Computed values

Compound & Symmetry & System & Method & Remark & Result \\
\hline
Ti4Al3 & P6/mmm & - & PBEsol & - & density of states within about 0.2 eV of the Fermi level 0.592 states/eV per atom; shear modulus (Hill average) 97.73 GPa; Young's modulus (Hill average) 231.6 GPa; elastic constant C11 265.8 GPa; elastic constant C12 45.15 GPa; elastic constant C13 61.21 GPa \\
MgYNi2Ga2 & P-3m1 & - & rev-vdW-DF2 & - & density of states within about 0.2 eV of the Fermi level 0.600 states/eV per atom \\
Hf1 Se2 Te2 Zr1 & P-3m1 & -0.5% biaxial strain in the (0001) plane & r²SCAN+D3(BJ) & - & density of states within about 0.2 eV of the Fermi level 0.209 states/eV per atom; energy relative to the unstrained cell 0.490 meV/atom; mean in-plane stress, positive in tension -0.599 GPa \\
Ag2 Ti1 & Cmcm & - & HSE06 & not the ground state & density of states within about 0.2 eV of the Fermi level 0.364 states/eV per atom; spin polarisation near the Fermi level 9.33 %; largest spin moment on one atom 0.788 μB \\
L12 Ni3Si & - & +2.25% shear strain between [110] and [001] & r2SCAN & - & density of states within about 0.2 eV of the Fermi level 0.545 states/eV per atom; mean Fermi velocity 1.584 10⁵ m/s; energy relative to the unstrained cell 2.440 meV/atom; shear stress 3.362 GPa \\
SrPtSb & P63/mmc & - & r²SCAN+rVV10 & - & density of states within about 0.2 eV of the Fermi level 0.710 states/eV per atom \\
In1 Sc2 Te2 Y1 & P4mm & +1.6% biaxial strain in the (001) plane, other dimensions held & r2SCAN & - & density of states within about 0.2 eV of the Fermi level 0.900 states/eV per atom; energy relative to the unstrained cell 4.473 meV/atom; mean in-plane stress, positive in tension 1.746 GPa \\
Ba1 In1 N1 & P4/nmm & - & TM & - & density of states within about 0.2 eV of the Fermi level 0.282 states/eV per atom \\